First-principles data

non-crystalline Al2O3 with F, in reconstructed form, recoil ejection of Al from the surface, Al launched straight out along the surface normal, 3×Al-O + 1×Al-F bonds, 2.74 Å under the highest atom, A = 1.11 nm², T = 0 K; PBEsol on r²SCAN geometries (remark: not checked against measurements; a learned potential made the glass); energy required to fully detach neutral Al without re-optimisation of any atomic positions 17.05 eV